The O vacancy in rhombohedral BaZr$_{4}$(PO$_{4}$)$_{6}$ in R$\bar{3}$, No. 148 (18f (-0.02, 0.18, 0.8), growth conditions giving the lowest defect formation energy) was studied in r²SCAN with HSE06 band edges, where its formation energy with Fermi level in mid gap equals 1.40 eV.

The (100) surface of YIrSi in Pnma (ending in 2 Y over Ir) was studied in r2SCAN meta-GGA, where its work function equals 3.20 eV.

A (011)-oriented surface of weberite-type Gd$_{3}$NbO$_{7}$ in C222$_{1}$, No. 20 (O termination above O and O) was studied in r2SCAN meta-GGA, where its moment within spheres of topmost atoms (Gd) equals 6.84 μB.

A (100)-oriented surface of monoclinic manganese(IV) sulfate (Mn(SO$_{4}$)$_{2}$) in C2/m, No. 12 (O termination above S, O and 2 O) was studied in r²SCAN+U+rVV10, where its moment within spheres of topmost atoms (Mn) equals 2.74 μB.

Within r²SCAN+rVV10, a self-localized hole in hexagonal Rb$_{2}$Se$_{2}$ in P$\bar{6}$2m, No. 189 is found to have a trapping energy of 0.23 eV, a level above valence band of 0.67 eV, a distortion energy of 0.44 eV and a hopping barrier of 0.11 eV.

Ni$_{\mathrm{i}}$ diffusion in corundum alumina (charge state 0) was studied in HSE06 hybrid DFT (remark: this method missed its lab check), where its migration barrier (in all three dimensions) equals 1.50 eV.

Within r²SCAN with HSE06 band edges, a Nb atom occupying a Zr lattice site in orthorhombic CuInZrSe$_{3}$ in Cmcm, No. 63 is found to have an emission width at 300 K (electron capture at charge +1) of 0.24 eV.

The (120) surface of CaMgOS in Pca21 (ending in CaS over MgO, from the bulk band edges) was studied in r2SCAN meta-GGA, where its ionization energy equals 5.31 eV.